| Compound | Space group | Case | Method | Remark | Result |
|---|---|---|---|---|---|
| SnSiGe2 | P-4m2, tetragonal | - | r²SCAN | - | average volume per atom 25 A^3/atom |
| SnHfGe2 | R3m, rhombohedral | (11-20) face, 13.0-Å-thick slab | PBE | doubtful: the cells may differ in a second way, such as a distortion that only some of them made, so their differences needn't come from the stated change | near-Fermi-level density of states (DOS, window half-width ≈ 0.2 eV) 0.461 states/eV per atom |
| Pt2GeSi | Pmma, orthorhombic | neutral Si antisite on the Ge site, 32-atom supercell, referenced to the pure elements | PBE | doubtful: it includes the strain energy of another functional's geometry | defect formation enthalpy ΔHf -0.8 eV |
| NbMo | Cmmm | (010) surface, 11.5 Å film | LDA | doubtful | near-Fermi-level density of states (DOS, window half-width ≈ 0.2 eV) 0.848 states/eV per atom |
| LaTe3 | Cmcm, orthorhombic | freestanding sheet, layer count 1 | SevenNet-0 (machine-learned potential) | doubtful: it includes the strain energy of another functional's geometry | ΔEf -1.1 eV/atom |
| Ta2NbN3 | P3, trigonal | - | PBEsol | - | a 5.185 angstrom; c-axis lattice parameter 5.784 angstrom |
| TaRuSb | F-43m, cubic | vanadium atom occupying a Ta lattice site, on 1 of 8 sublattice sites | PBEsol | doubtful | ΔE_sub 0.5 eV |
| Ni23B6 | Fm-3m, cubic | Pt atom occupying a Ni lattice site (next to 4 Ni), on 1 of 23 sublattice sites | optB88-vdW | doubtful: it includes the strain energy of another functional's geometry | ΔE_sub -0.3 eV |
| GeSnSSe | R3m, rhombohedral | - | PET-MAD-S 1.6 (machine-learned potential) | doubtful: it relaxed to a cell whose proportions differ from the given one's by over 8% | average volume per atom 25 A^3/atom |
| InSb | - | film, in (10-10) orientation,, about 12 Å thick, with arsenic in place of the outermost antimony | PBEsol | - | mean NN distance 2.714 angstrom; vertical distance between the top and bottom atoms 9.332 angstrom; distance from a substituent to the closest unsubstituted atom of the slab 2.564 angstrom |
| CsLiTeO4 | I-4 | (100) surface, 15.1 Å film | PBE | - | mean NN distance 2.027 angstrom; distance between the top and bottom atomic planes of the slab 14.40 angstrom; smallest interatomic separation 1.827 angstrom |
| MgSc3 | Imm2, orthorhombic | - | PBEsol | - | average distance from Mg to its 12 nearest neighbors 3.198 angstrom |
| GeTiO3 | - | Al substituting for Ge in a sheet, 1 in 6 | MACE-MPA-0 (machine-learned potential) | - | ΔE_sub -2.5 eV |
| Ga2NP | P3m1, trigonal | Si atom occupying a Ga lattice site (next to 1 N), doped with 5.56% silicon | PBE | - | a 3.561 angstrom; c-axis lattice parameter 5.872 angstrom; mean shortest interatomic distance from the doping site 1.786 angstrom; atomic volume change ΔΩ/Ω0 -0.096 % |
| Si4SnGe3 | P-43m | - | PBE | - | average volume per atom 23 A^3/atom |
| Ru3RhCo2Al6 | P2/m, monoclinic | (100) face, 12.4-Å-thick slab | PBE | - | calculated electronic band gap 0.0 eV |
| Sc3Cd | P63/mmc | (0001) surface, 13.0 Å film | PBE | - | surface formation energy 1.2 J/m² |
| WGeSi | I4mm | Ga substituting for Ge, 1 in 9 | PBEsol | - | a 3.252 angstrom; c-axis lattice parameter 8.026 angstrom; mean dopant-site bond length (CN = 10) 2.669 angstrom; atomic volume change ΔΩ/Ω0 0.004 % |
| monoclinic HfO2 | P21/c, monoclinic | (001) face, 10.4-Å-thick slab | MACE-MPA-0 (machine-learned potential) | - | surface formation energy 1.2 J/m² |
| K4Na4Si3GeAs8 | C2, monoclinic | - | PET-OMAD-S (machine-learned potential) | - | average volume per atom 27 A^3/atom |
| Mg2CdO3 | Immm, orthorhombic | (010) face, 4.5-Å-thick slab | PBE0@PBE | - | ionization energy 6.6 eV |
| alpha-Fe | - | (001) face, 9.8-Å-thick slab | WC | - | near-Fermi-level density of states (DOS, window half-width ≈ 0.2 eV) 1.203 states/eV per atom; degree of spin polarisation around EF -7.06 %; highest spin moment of any atom 2.876 Bohr magnetons |
| TaNbSi | P3m1 | (11-20) surface, 8.4 Å film | PBE | - | workfunction 4.2 eV |
| Mg2GaAl3O8 | R-3m, rhombohedral | neutral Al antisite on the Mg site, 28-atom supercell, referenced to the pure elements | PBEsol | - | defect formation enthalpy ΔHf 2.2 eV |